Simulation summary

With r²SCAN shifted to the HSE06 gap, we obtain for Fr₄Pd(PO₄)₂ (space group P-1, triclinic) a refractive index in the long-wavelength limit of 1.68, an optical dielectric constant of 2.83, a real part of the complex refractive index at 589 nm of 1.70, an optical birefringence (λ → ∞) of 0.113, a birefringence at 589 nm of 0.133 and an Abbe's number of 42.
Calculations on Hg₃RuF₆ (space group P-31m, trigonal) with r2SCAN meta-GGA yield a magnitude of ms(Ru) with SOC of 1.55 μB.
With r²SCAN+U, we obtain for Bi3FeO7 (space group P21) a C44 of 65.5 GPa, a C55 of 56.6 GPa, a C66 of 52.9 GPa, a C15 of 8.9 GPa, a C25 of -4.0 GPa and a C35 of 5.2 GPa.
With HSE06 hybrid DFT, we obtain for kieserite-type ZnSeO₄·H₂O a theoretical smallest valence-to-conduction band separation at the same k-point of 5.10 eV and a theoretical energy gap including spin-orbit interaction of 5.10 eV.
Calculations on Ba4CaHf3O12 (space group Im-3m) with r2SCAN meta-GGA yield a magnetic moment of 0.1 μ_B/atom.
Calculations on ScZrBi (space group P4/nmm, tetragonal) with r2SCAN meta-GGA yield a theoretical bandgap of 0.0 eV.
Calculations on CH2N4 (space group P1) with r²SCAN+rVV10 yield a shear modulus of 8.8 GPa, a Young modulus of 22.8 GPa, a Poisson coefficient of 0.30, a mass per unit volume of 1.66 g/cm^3, a hydrostatic bulk modulus of 14.2 GPa and a universal anisotropy index A^U of 19.
With r2SCAN meta-GGA, we obtain for YNiZn₂ (space group Cmcm, orthorhombic) a ρλ product along the least favorable axis of 21.0 ×10⁻¹⁶ Ω m².